## HfTa2TiSe8, two-dimensional structure
DFT-HSE06 results
remark: doubtful: the cell's symmetry or starting geometry may have kept it from a lower structure
work function: 5.10 eV

## VPtSe3Te, I substituting for Se (site 3 of 3) in a sheet, 16.7% I
N12-SX results
net spin moment of the cell: 1.221 μB
largest spin moment on one atom: 1.175 μB

## Mo4S5Se2Te, Cl at the Se position (site 2 of 2) in a sheet, site fraction 1/8
DFT-PBEsol results
remark: doubtful
calculated widest gap near the Fermi level: 1.370 eV

## Li2PtH6(111) surface (Fm-3m), t_film = 3.8 Å
DFT-HSE06 results
ionization energy: 6.90 eV

## BaCF (C2/m)
r²SCAN+rVV10 results
remark: doubtful: the cell isn't fully relaxed
formation energy: -2.17 eV/atom

## Sc4FeAl3(110) surface (P4/mmm), t_film = 6.8 Å
DFT-PBEsol results
work function: 3.99 eV

## NiNbO4 (C2/m)
optPBE-vdW results
remark: doubtful: it includes the strain energy of another functional's geometry
formation energy: -2.04 eV/atom

## TiAl(001) surface (I4_1/amd), t_film = 13.1 Å
DFT-r2SCAN results
mean distance to the nearest neighbour: 2.717 Å
distance between the film's outermost nuclei: 10.92 Å
shortest distance between two atoms: 2.716 Å

## SrAgP(11-20) surface (P6_3/mmc), t_film = 8.7 Å
DFT-r2SCAN results
electron affinity: 2.96 eV

## Nb2CuC (P6_3/mmc), neutral C monovacancy, 32-atom cell, chemical potentials of the pure elements
optB86b-vdW results
remark: doubtful: it includes the strain energy of another functional's geometry
formation energy: 2.27 eV

## Au6CuAgSn6 (R3)
DFT-HSE06 results
formation energy: -0.04 eV/atom

## Sc4PSe2S (P2/m), Te substituting for S, 1 in 4
optB88-vdW results
remark: doubtful: it includes the strain energy of another functional's geometry
substitution energy: 2.54 eV